At the HSE06 at r2SCAN's lattice level, a gallium–nitrogen defect pair (Ga(In)–N(O)) in bixbyite In2O3 (space group #206) (defect charge -1, C1 point symmetry) shows a N–Ga bond length at the defect of 1.975 Å.